DFT results

Task: estimate the HSE03 result for a film, in (110) orientation, of IrCoCuAl intermetallic (about 8 Å thick).
Answer: magnetic moment 0.46 μB per atom

Task: estimate the HISS result for FeCo4PdPt5Cu in Pm, #6 (remark: doubtful: the cell isn't fully relaxed).
Answer: magnetic moment 1.23 μB per atom